r²SCAN predicts that the barium palladium oxide Ba2PdO3 [No. 71] has a formation energy of -2.20 eV per atom.
r2SCAN+U predicts that BaCoSiO4 [P63] has a density of 4.53 g/cm³.
r²SCAN predicts that the lanthanum rhodium phosphide La2Rh4P3 [No. 119] has a magnetic moment of 0.00 μB per atom.
r²SCAN predicts that MgNi3H4 [Pm-3m] has a magnetic moment of 0.00 μB per atom.
r²SCAN gives the calcium nickel silicide CaNi4Si2 [No. 136] a magnetic moment of 0.00 μB per atom.
r²SCAN predicts that Rb4CoH6 [Im-3m] has a formation energy of -0.19 eV per atom.
r²SCAN predicts that NaCuFe2Se3S [No. 8] has a magnetic moment of 0.00 μB per atom.
r²SCAN gives the chromium ruthenium oxide CrRuO4 [No. 109] a density of 5.98 g/cm³, a cohesive energy of 5.21 eV/atom and a states at Fermi level of 0.39 per eV per atom.